| Crystal | Space group | Functional | Calculated electronic band gap [eV] |
|---|---|---|---|
| Rb3MoO3F3 | R3 | HSE06 hybrid DFT | 5.57 |